Simulation summary

antipolar o-ZrO2 (211) film (Pbca, freestanding, 2 cation layers thick), indices in the a, b, c = 10.1, 5.3, 5.1 Å setting, adsorbate-free
functional: LDA on r²SCAN+rVV10 geometries
remark: not checked against measurements
ΔE_bulk of the parent phase relative to the m-phase (P21/c): 26.4 meV per cation